DFT results

* CrH6Ra2 (Fm-3m): DFT (r2SCAN) formation energy from the elements -0.4 eV/atom
* C22H26Br2N2O2 (P-1): r2SCAN+rVV10 formation energy from the elements -0.1 eV/atom
* AuCa6Ir (P-31c): DFT (r2SCAN) formation energy from the elements -0.4 eV/atom
* F6Li2Re (P42/mnm): DFT (r2SCAN) formation energy from the elements -2.8 eV/atom